{"formula": "SnPbSi2Ge4", "sg": "Cm", "xc": "RPBE", "energy of mixing from SnSiGe2 and PbSiGe2 in the Cm structure [meV/atom]": 3.551}